{"formula": "MnBi2Te4", "case": "sheet, +6% biaxial strain in its plane", "xc": "DFT-PBE", "electron affinity [eV]": 4.68}
{"formula": "WMoS4", "case": "sheet, +3.2% uniaxial strain along a shortest lattice vector", "xc": "HSE06@PBE", "electron affinity [eV]": 3.81}